ScBiOS2 (Ima2, orthorhombic) was studied in PBEsol, where its cell volume per atom equals 18.5 Å^3/atom.

Within MACE-MPA-0 (machine-learned potential), Cd2Hg2SSe3 (P3m1) is found to have an elastic modulus C44 of 11.37 GPa, a Poisson's ratio (Voigt–Reuss–Hill average) of 0.354, a polycrystalline longitudinal sound velocity of 3.049 km/s, a vt (polycrystal) of 1.449 km/s and a Debye temperature ΘD from the average sound velocity of 156.8 K.

Within PET-MAD-S 1.6 (machine-learned potential), KMgBi (P4/nmm, tetragonal) is found to have a max. Γ phonon freq. (computed cell) of 259.9 1/cm.

Within HSE06+D3(BJ), Ga2TeS (R3m, rhombohedral) is found to have a minimum optical phonon frequency ω_min at the Γ point (imaginary modes negative) of 60.76 1/cm.

Within WC, AgInSn (I4mm) (remark: doubtful) is found to have a DOS within ~0.2 eV of EF of 0.523 states/eV per atom and a mean magnitude of the group velocity on the Fermi surface of 9.522 10⁵ m/s.

BaLiSi (P63/mmc, hexagonal) was studied in PBEsol, where its ab-plane ρ × λ equals 13.40 10⁻¹⁶ Ω m², its ρλ product along [001] equals 14.01 10⁻¹⁶ Ω m², its Poisson's ratio (Voigt–Reuss–Hill average) equals 0.400, its polycrystalline longitudinal sound velocity equals 3.266 km/s, its vt (polycrystal) equals 1.335 km/s and its Debye temperature ΘD from the average sound velocity equals 149.3 K.

Within PBEsol, Hf4AgGaN2 (P-6m2) is found to have a cell volume per atom of 15.4 Å^3/atom.

Within r2SCAN, AcSCl (F-43m) (+1% biaxial strain in the (111) plane, other dimensions held) is found to have a static dielectric constant ε0 of 12.5.

Sn3S2Te (P-3m1, trigonal) (at the lattice parameters of Pb3S2Te) was studied in HSE06, where its theoretical smallest valence-to-conduction band gap at the same k-point equals 0.236 eV.

MgCdZn4Se2Te4 (C222, orthorhombic) ([100], [010] shear strain component = +3.6%) was studied in PBEsol (remark: doubtful), where its mean high-frequency relative permittivity equals 8.050 and its directionally averaged long-wavelength refractive index equals 2.837.

ScNiF6 (R-3, rhombohedral) was studied in r2SCAN (remark: without LO-TO splitting), where its highest-frequency Γ mode without LO–TO splitting equals 620 1/cm.

BaNiO2 (Cmcm, orthorhombic) ([001], [010] shear strain component = +3.6%) was studied in TASK, where its theoretical smallest valence-to-conduction band gap at the same k-point equals 0.943 eV.

Within PET-OMAD-S (machine-learned potential), Sc2InN3 (Pmmm, orthorhombic) is found to have a ΔEf of -1.30 eV per atom.

Within MACE-MPA-0 (machine-learned potential), BaPdAgIn (R3m, rhombohedral) is found to have a minimum optical phonon frequency ω_min at the Γ point (imaginary modes negative) of 47.04 1/cm.

Within HSE06, TaRuAs (F-43m, cubic) is found to have a theoretical smallest valence-to-conduction band gap at the same k-point of 1.773 eV.

Sr2BiH2 (I4/mmm, tetragonal) (at the lattice parameters of Sr2BiF2) was studied in HSE06, where its minimum optical phonon frequency ω_min at the Γ point (imaginary modes negative) equals 71.39 1/cm.

CsLiI2 (Immm, orthorhombic) was studied in PBEsol, where its average electron effective mass equals 0.34 m_e.

Cu2In2Se3S (C2, monoclinic) (pressurized to 4 GPa) was studied in HSE06, where its theoretical smallest valence-to-conduction band gap at the same k-point equals 1.103 eV. Experiment gives CuInS0.5Se1.5 (alloy, I-42d) a band gap of 1.0 eV (film, spray pyrolysis).

Within HSE06, Hf3CuZn2 (P4/mmm) is found to have an elastic modulus C33 of 147.1 GPa, an elastic modulus C44 of 79.14 GPa, a Poisson's ratio (Voigt–Reuss–Hill average) of 0.331, a polycrystalline longitudinal sound velocity of 4.008 km/s, a vt (polycrystal) of 2.015 km/s and a Debye temperature ΘD from the average sound velocity of 258.1 K.

Within optB88-vdW, Cd4SbAsCl2 (I-4, tetragonal) is found to have an average electron effective mass of 0.07 m_e.

Within PBEsol, TaB2 (I41/amd) is found to have an electron-phonon resistivity at 300 K of 8.3 μΩ-cm. When TaB2 (P6/mmm) is measured, the resistivity is 33 μΩ cm (298 K).

Within r2SCAN, CdSnO3 (R3c) (remark: without LO-TO splitting) is found to have a highest-frequency Γ mode without LO–TO splitting of 712 1/cm.

zircon LuVO4 (under uniaxial strain of +1% in the [110] direction) was studied in PBEsol, where its minimum optical phonon frequency ω_min at the Γ point (imaginary modes negative) equals 94.27 1/cm, its mean high-frequency relative permittivity equals 4.488 and its directionally averaged long-wavelength refractive index equals 2.118.

CdMnSe2 (Pmm2, orthorhombic) was studied in PBE0 (remark: not the ground state), where its theoretical VBM–CBM gap equals 2.05 eV.